Calculations on the reaction Ru(tmm)(CO)3 → C7H5O3Ru* + H* (by C-H scission; Ru(tmm)(CO)3 = tricarbonyl(trimethylenemethane)ruthenium) at a full inhibitor layer of ethanol (bound by EtOH → C2H5O* + ½ H2; 5.7 per nm²), less one molecule per cell, on clean (0001) facet of Ru (1.57 nm² supercell) with r²SCAN+rVV10 (remark: the inhibitors move aside, over an unknown barrier) yield a Bader net atomic charge of the reacting C at the saddle point of -0.38 e and a Bader net atomic charge of the reacting H at the saddle point of -0.06 e. With r²SCAN+rVV10, we obtain for the reaction O-SiMe3* + NH2 → O-SiMe2(CH2)* + NH3 (hydrogen abstraction by a radical; following O-H* + SiMe3(NMe2) → O-SiMe3* + HNMe2; the grafted Si is bonded to one O of the surface) on silanol-terminated SiO2(101) in the α-cristobalite structure, αOH = 4.9 OH/nm² (single silanols only) (1.63 nm² surface cell) a Bader net atomic charge on the reacting C atom, transition state of -0.88 e, a Bader net atomic charge on the reacting H atom, transition state of 0.25 e and a Bader net atomic charge on the reacting N atom, transition state of -0.85 e. Calculations on the reaction EtSH → SH* + C2H5* (EtSH = ethanethiol) on clean (111) facet of Cu (0.88 nm² supercell) with r²SCAN+rVV10 yield a Bader net atomic charge of the reacting C at the saddle point of -0.04 e and a Bader net atomic charge of the reacting S at the saddle point of -0.33 e. Calculations on the reaction PhPO3H2 → C6H6O3P* + H* (by C-H scission; PhPO3H2 = phenylphosphonic acid) on clean (110) facet of W (1.13 nm² supercell) with r²SCAN+rVV10 yield a Bader net atomic charge of the reacting C at the saddle point of -0.46 e and a Bader net atomic charge of the reacting H at the saddle point of -0.14 e.